DFT results

We ran r2SCAN+rVV10 on bulk α-PbO2-type (Pbcn) GeO2 (remark: not checked against measurements) and found that its volume per cation is 27.35 Å³ and its energy difference ΔE relative to the bulk tetragonal rutile (P42/mnm) phase is 99.7 meV per cation.

We ran r2SCAN+rVV10 on bulk body-centred tetragonal (P42/mnm) ZnO (remark: not checked against measurements) and found that its volume per cation is 24.54 Å³ and its total energy with respect to the bulk wurtzite structure (space group P63mc) is 76.7 meV per cation.